## BBiCaS4 [C2/m, #12], two-dimensional (2D) nanosheet, 2 layers
HISS+SOC results
effective mass of electrons: 0.56 m₀

## BBaIr2P [I4mm, #107], substitutional C on the B site, 1 in 5
TM results
near-Fermi-level density of states (DOS, window half-width ≈ 0.4 eV): 0.274 states/eV per atom

## C2Hf2SiZr2 [Cmcm, #63]
DFT (r2SCAN) results
bulk modulus: 176 GPa

## Se5Y6Zn [C2/m, #12]
hybrid DFT (HSE06) results
remark: doubtful: it includes the strain energy of another functional's geometry
formation energy from the elements: -1.8 eV atom⁻¹

## MnV10 [C2/m, #12], (001) slab, 9.7 Å film
DFT (PBEsol) results
surface energy γ: 3.0 J/m2

## CsCl-type RuSi [Pm-3m, #221], substitutional Re on the Si site, 1 in 16
optB88-vdW results
remark: doubtful: the run may have ended in a false, metastable or unconverged electronic or spin state
near-Fermi-level density of states (DOS, window half-width ≈ 0.4 eV): 0.387 states/eV per atom
net spin magnetization integrated over the cell: 0.000 Bohr magnetons
highest spin magnetic moment among all atomic sites: 0.001 Bohr magnetons

## AgY3Zn2 [P4/mmm, #123], (101) slab, 10.1 Å film
DFT (PBEsol) results
theoretical band-gap energy: 0.0 eV

## Mn2NRuZn [P4/mmm, #123], neutral Ru vacancy defect, 40-atom cell, from the pure elements
SevenNet-l3i5 (machine-learned potential) results
defect formation enthalpy ΔH_f: -0.1 eV

## Hf2TiTe6 [C2/m], sheet, 1 layer
rVV10 results
near-Fermi-level density of states (DOS, window half-width ≈ 0.2 eV): 0.358 states/eV per atom

## Mg7NiO8 [P4/mmm, #123], substitutional In on the Mg site (site 3 of 4), 1 in 28
hybrid DFT (HSE06) results
theoretical largest energy gap near the Fermi level: 2.434 eV
theoretical E_LUMO − E_HOMO: 0.000 eV
net spin magnetization integrated over the cell: 7 Bohr magnetons
highest spin magnetic moment among all atomic sites: 1.529 Bohr magnetons

## Ga6N3P2As [Pm], neutral Li interstitial, 24-atom cell, from the pure elements
hybrid DFT (HSE06) results
remark: doubtful: it includes the strain energy of another functional's geometry
defect formation enthalpy ΔH_f: 0.6 eV

## Pt4RuW5 [P4/mmm, #123]
DFT (PBEsol) results
lowest Γ-point phonon frequency excluding acoustic modes (imaginary reported as negative): 50.29 cm^-1

## Ni4Ru [I4/m, #87]
PET-OMat-S (machine-learned potential) results
elastic tensor component C44: 140.6 GPa
Poisson's ratio from the Hill-averaged bulk and shear moduli: 0.287
polycrystalline longitudinal sound velocity: 5.794 km/s
speed of sound (shear waves, polycrystal): 3.166 km/s
Debye temperature from elastic wave velocities: 467.9 K

## Pb3SeSn3Te5 [P2/m, #10], (110) slab, 7.7 Å film
DFT (r2SCAN) results
surface energy γ: 0.3 J/m2

## Al3AsSb2 [I-4m2], (100) surface, 4.3 Å film
hybrid DFT (HSE06) results
theoretical band-gap energy: 2.0 eV

## SSc8Te3 [I4mm, #107]
DFT (PBEsol) results
density ρ: 4.539 g cm⁻³
avg. NN distance r_NN: 2.817 angstrom
unit-cell parameter a: 5.424 angstrom
lattice parameter c: 19.26 angstrom
average distance from S to its 6 nearest neighbors: 2.870 angstrom
average distance from Te to its 6 nearest neighbors: 2.952 angstrom